{"formula": "clean Ru(0001) compared with amorphous HfO2 with an OH density of 6.7 nm⁻²", "case": "initial uptake of (benzene)(1,3-cyclohexadiene)ruthenium with no inhibitor, precursor gas at 10 Pa", "xc": "transition-state theory on rev-vdW-DF2//r2SCAN+rVV10 (no better than guessing on published processes)", "remark": "this method missed its lab check on sticking probabilities; first steps on ideal surfaces, not a film's selectivity; one patch of a glass that a learned potential made; the limits are for a further step that takes 1 s or no time; this approach missed its lab check on selectivity; uptake on HfO2 may be too low; uptake on Ru(0001) may be too high", "lower bound on log10 of the ratio of uptake rates, Ru(0001) to HfO2, at 150 °C": 9.5, "lower bound on log10 of the ratio of uptake rates, Ru(0001) to HfO2, at 250 °C": 8.9, "lower bound on log10 of the ratio of uptake rates, Ru(0001) to HfO2, at 350 °C": 8.4, "log10(uptake rate on Ru(0001) / uptake rate on HfO2) at 150 °C, upper limit": 14.9, "log10(uptake rate on Ru(0001) / uptake rate on HfO2) at 250 °C, upper limit": 15.7, "log10(uptake rate on Ru(0001) / uptake rate on HfO2) at 350 °C, upper limit": 16.2}